Simulation summary

Calculations on the reaction [C6H5S]* + Ru(EtCp)2 → EtCp* + [C6H5S]Ru(EtCp) (Ru(EtCp)2 = bis(ethylcyclopentadienyl)ruthenium) at a full inhibitor layer of benzenethiol (bound by PhSH → C6H5S* + ½ H2; 5.4 per nm²) on clean copper (111) surface (1.48 nm² supercell) with r2SCAN+rVV10 (remark: a surface atom is drawn up, over an unknown barrier; an inhibitor lifts off the surface, over an unknown barrier; an unconfirmed saddle) yield a dTS(Ru–S), reacting atoms of 3.00 angstrom, a reacting Ru-C distance at the transition state, shortest of 5 of 2.15 angstrom, a reacting Ru-C distance at the transition state, longest of 5 of 3.13 angstrom and a dTS(C–Cu), reacting atoms of 2.02 angstrom.